Simulation summary

compound  symmetry  case  theory  remark  result
Zr2TiPdNi3P4  Pm  -  PBEsol  -  E_form -1.04 eV per atom
AlB4P3As2  R3m  antimony substituting for phosphorus (Sb_{P}) (site 1 of 3), site fraction 1/12  HSE06  doubtful: it includes the strain energy of another functional's geometry  energy of substitution 1.64 eV
Ca8PtIn2  P-1  gallium substituting for indium (Ga_{In}), site fraction 1/6  HSE06  -  DOS near E_F (about ±0.4 eV) 0.569 states/eV per atom
Ti3VC2P2  P3m1  -  r2SCAN  -  DOS near E_F (about ±0.4 eV) 0.436 states/eV per atom
Ca6S5 (010) surface  C2/m  6.0 Å thick  HSE06  -  electron affinity χ 2.34 eV
KNa2YBr5Cl  P1  -  PET-MAD-S 1.6 (machine-learned potential)  -  v_t (polycrystal) 1.390 km s⁻¹; θ_D^el 145.8 K
Ti4AlSiC2  P-6m2  -  r2SCAN  -  E_form -0.86 eV per atom
TiTa8 (110) surface  I4/mmm  13.9 Å thick  SOGGA  -  DOS near E_F (about ±0.2 eV) 1.388 states/eV per atom
CaLaYAg (110) surface  P4mm  12.8 Å thick  HSE06  doubtful: it includes the strain energy of another functional's geometry  surface energy γ 0.68 J/m^2
Na3AlAs2  Ibam  selenium substituting for arsenic (Se_{As}), site fraction 1/16  LDA  doubtful  net magnetic moment of the simulation cell (spin only) 0.007 μ_B; largest atomic spin magnetic moment 0.000 μ_B
ordered Ta0.2Nb0.8Mo  P4/mmm  neutral tantalum-on-molybdenum antisite (Ta_{Mo}) (site 3 of 3), 40-atom simulation cell  BEEF-vdW  -  DOS near E_F (about ±0.4 eV) 0.775 states/eV per atom
SrCuIn3 (100) surface  I4mm  9.0 Å thick  PBEsol  -  workfunction 3.65 eV